Task: estimate the r2SCAN result for Rh3Mg3Si8 (F-43m, no. 216).
Answer: interband ε2 (3 eV) 17 and interband ε2 (5 eV) 11

Q: What does HSE06 give for C4H8N10O2 (P-1, no. 2)?
A: The calculated band gap is 3.11 eV.

Task: estimate the r2SCAN result for W6SrS8 (R-3, no. 148).
Answer: nearest neighbours (W–S) 2.40 Å and nearest neighbours (Sr–S) 2.84 Å

Q: What does r2SCAN give for AuPtMg2 (P4/mmm, no. 123)?
A: The interband ε2 (3 eV) is 5.7 and the interband ε2 (5 eV) is 3.4.

Q: What does r²SCAN shifted to the HSE06 gap give for TlLiSeO4 (P63, no. 173)?
A: The refractive index at long wavelengths is 1.78, the electronic permittivity is 3.18, the refractive index at 589 nm is 1.82, the birefringence at long wavelengths is 0.004, the birefringence at 589 nm is 0.004 and the Abbe number is 34.

Task: estimate the r2SCAN result for ScRh2Pt (P4/mmm).
Answer: reflectance (450 nm) 54 %, reflectance (550 nm) 56 %, reflectance (633 nm) 71 % and reflectance (650 nm) 72 %

Task: estimate the r2SCAN result for Tl2Zn(SO4)2·6H2O (P21/c, no. 14).
Answer: energy of formation -1.24 eV per atom

Q: What does r2SCAN give for monosodium cyanamide (Pbcm, no. 57)?
A: The field gradient Vzz (Na) is -0.37 ×10²¹ V/m², the field gradient's asymmetry (Na) is 0.12, the quadrupole coupling size (Na) is 0.931 MHz, the highest NQR line (Na) is 0.467 MHz, the field gradient Vzz (C) is -4.14 ×10²¹ V/m² and the field gradient's asymmetry (C) is 0.21.

Q: What does r2SCAN give for MoCrB2 (I41md)?
A: The volume is 9.4 Å³ per atom.

Q: What does r²SCAN+rVV10 shifted to the HSE06 gap give for Al(C4O4)(OH)·3H2O (P-1)?
A: The onset of direct absorption at 1 per μm is 4.48 eV, the calculated onset above band gap is 0.03 eV, the onset of direct absorption at 10 per μm is 4.55 eV, the direct absorption at 589 nm is 0.00 per μm and the efficiency of an ideal solar cell 0.5 μm thick by direct absorption is 0.0 %.

Task: estimate the r²SCAN+rVV10 result for PuAc2K3Se6 (C2/m, no. 12).
Answer: energy above hull 8 meV/atom, cohesive energy 4.53 eV/atom, density 5.46 g/cm³ and formation energy with spin-orbit coupling -1.993 eV/atom

Task: estimate the r²SCAN+U shifted to the HSE06 gap result for NiHgLi2F6 (P21/c, no. 14).
Answer: refractive index at long wavelengths 1.59, electronic permittivity 2.54, refractive index at 589 nm 1.61, birefringence at long wavelengths 0.039, birefringence at 589 nm 0.042 and Abbe number 42

Q: What does r²SCAN+rVV10 give for the 151Eu Mössbauer resonance in EuPb2S3 (P-3m1, no. 164)?
A: The isomer shift against EuF3 (Eu) is -10.8 mm/s, the quadrupole coupling (Eu) is 2.35 mm/s, the field gradient Vzz (Eu) is 1.87 ×10²¹ V/m² and the field gradient's asymmetry (Eu) is 0.00.

Task: estimate the r²SCAN+U+rVV10 result for CdCl2-type nickel(IV) oxide.
Answer: distance to the next valence band 0.53 eV

Q: What does r2SCAN give for In2AgBa3 (Cmmm, no. 65)?
A: The mean Bader basin volume (Ba) is 30.9 Å³, the mean Bader basin volume (Ag) is 39.3 Å³ and the mean Bader basin volume (In) is 44.1 Å³.

Q: What does r2SCAN give for Ga9Rh3Y2 (Cmcm, no. 63)?
A: The electrons per atom (filled shells, Ga 4p) is 2.1 and the band centre from the Fermi level (filled shells, Ga 4p) is -3.68 eV.

Task: estimate the r²SCAN+U+rVV10 result for CoPbCs2Br6 (C2/m, no. 12).
Answer: nearest neighbours (Co–Br) 2.63 Å, nearest neighbours (Pb–Br) 2.97 Å and nearest neighbours (Cs–Br) 3.69 Å

Task: estimate the r²SCAN+rVV10 result for CsAtCl6 (R-3m, no. 166).
Answer: mean Bader charge (Cs) 0.89 e, mean Bader charge (At) 2.12 e and mean Bader charge (Cl) -0.50 e

Task: estimate the r2SCAN result for LiSb3O4Br2 (Amm2, no. 38).
Answer: electrons per atom (filled shells, Sb 5s) 1.7, band centre from the valence band top (filled shells, Sb 5s) -6.91 eV, electrons per atom (filled shells, Sb 5p) 1.5, band centre from the valence band top (filled shells, Sb 5p) -4.39 eV, electrons per atom (filled shells, O 2p) 5.0 and band centre from the valence band top (filled shells, O 2p) -4.16 eV

Q: What does r²SCAN with spin–orbit coupling give for Rb2Tl3Br5 (C2/m)?
A: The valence spin splitting is 0.00 meV, the valence spin splitting coefficient α is 0.00 eV Å, the conduction spin splitting is 0.00 meV and the conduction spin splitting coefficient α is 0.00 eV Å.

Q: What does r²SCAN+rVV10 give for BiNa2AsTe4 (P2/m, no. 10)?
A: The electron mass (along b) is 0.10 m_e, the electron mass (along a) is 0.15 m_e and the electron mass (normal to the ab plane) is 0.58 m_e.

Task: estimate the r²SCAN+rVV10 result for Ca2Rb3Br7 (I4/mmm, no. 139).
Answer: distance to the next valence band 0.00 eV

Q: What does r²SCAN+U give for MoNaCs2F6 (Fm-3m, no. 225)?
A: The energy of formation is -3.03 eV per atom.

Q: What does r²SCAN+U give for MoCeO4Cl (P21/c, no. 14)?
A: The nearest neighbours (Mo–O) is 1.74 Å, the nearest neighbours (Ce–O) is 2.48 Å and the nearest neighbours (Ce–Cl) is 2.98 Å.